Calculated properties

When a trigonal Hg2SSe(11-20) slab (P3m1, no. 156) (6.5 Å slab) is calculated with PBEsol+D3, the surface energy is 0.4 J/m2.
We ran PBE+U on a CoPtO2 delafossite(11-20) slab (4.2 Å slab) (remark: doubtful: it includes the strain energy of another functional's geometry) and found that its surface energy is 1.8 J/m2.
When a tetragonal strontium zirconium titanium oxide Sr2ZrTiO6(100) slab (I4/m, no. 87) (11.1 Å slab) is calculated with LDA+U (remark: doubtful: it includes the strain energy of another functional's geometry), the surface energy is 1.5 J/m2.
We ran MEAM (force field) on the (10-10) surface of rhombohedral CoNi intermetallic (R-3m, no. 166) (5.6 Å slab) and found that its surface energy is 2.0 J/m2.
When a monoclinic tungsten molybdenum aluminum nitride WMo2AlN4(010) slab (Cm, no. 8) (4.6 Å slab) is calculated with PBE, the surface energy is 1.2 J/m2.
We ran PBEsol on an orthorhombic Ni2GeSi(100) slab (Pmn21, no. 31) (10.1 Å slab) and found that its surface energy is 1.9 J/m2.
When the (110) surface of tetragonal TiMoCoAu intermetallic (P4mm, no. 99) (6.7 Å slab) is calculated with PBE, the surface energy is 1.8 J/m2.
When a hexagonal gallium vanadium carbide GaVC2(11-20) slab (P63mc, no. 186) (6.6 Å slab) is calculated with PET-OMAD-S (machine-learned potential), the surface energy is 2.0 J/m2.